compound  space group  system  method  remark  result  observed
CaCdF4  I41/amd  -  DFT-HSE06  doubtful: it includes the strain energy of another functional's geometry  enthalpy of formation -3.2 eV atom⁻¹  -
RuCuBi2O6  R3  at 6 GPa  PBEsol+SOC  not the ground state  calculated bandgap 0.0 eV  -
Be4Te3Se  No. 38  +3% biaxial strain parallel to (010)  DFT-PBEsol  without LO-TO splitting  highest optical phonon frequency at Γ 505 cm-1  -
WRuCoNi  No. 47  +1% biaxial strain parallel to (001)  PET-OMat-S (machine-learned potential)  -  strain energy 3.326 meV atom⁻¹; average of the two in-plane principal stresses (tension taken as positive) 4.144 GPa  -
Zn2Cd4SeTe5  No. 156  -3% biaxial strain parallel to (0001)  Stillinger-Weber (force field)  -  strain energy 16.18 meV atom⁻¹; average of the two in-plane principal stresses (tension taken as positive) -2.751 GPa  -
LaAg4Si2  No. 139  -  DFT-PBEsol  -  cell volume per atom 18 Å^3/atom  -
BaVBiO6  No. 149  -  DFT-HSE06  -  enthalpy of formation -1.9 eV atom⁻¹  -
KSiO2H  Cmcm  on the lattice of KCO2H  DFT-PBEsol  without LO-TO splitting  highest optical phonon frequency at Γ 2225 cm-1  -
CrFe4Co  No. 216  -  DFT-PBEsol  doubtful  DOS near EF (about ±0.2 eV) 0.908 states/eV per atom; spin polarization near EF -5.86 %; Voigt–Reuss–Hill shear modulus 129.2 GPa; Young's modulus E in the Hill approximation 317.1 GPa; elastic constant C11 333.1 GPa; elastic constant C12 124.5 GPa  -
hexagonal vanadium disilicide  -  +2% biaxial strain parallel to (11-20)  DFT-PBEsol  -  DOS near EF (about ±0.2 eV) 0.617 states/eV per atom; strain energy 14.36 meV atom⁻¹; average of the two in-plane principal stresses (tension taken as positive) 8.758 GPa  -
Ag3AuAl4  No. 123  -  r2SCAN+SOC  -  calculated bandgap 0.0 eV  -
Zn2Cd2SSe2Te  Amm2  -  DFT-HSE06  -  calculated lowest direct bandgap 1.326 eV  -
K3AuSe2  R-3c  -  WC  -  calculated bandgap 2.1 eV  -
NiAs-type PtSn  P63/mmc  +0.8% biaxial strain in the (11-20) plane  DFT (LDA)  -  calculated bandgap 0.0 eV  unstrained PtSn (B8_1, P63/mmc): band gap = 0 eV (a metal, no gap)
Al3PAs2  No. 156  at p = 6 GPa  GFN1-xTB (tight binding)  -  cell volume per atom 20 Å^3/atom  -
Mg4BiSbN6  No. 8  -  DFT-r2SCAN  without LO-TO splitting  highest optical phonon frequency at Γ 717 cm-1  -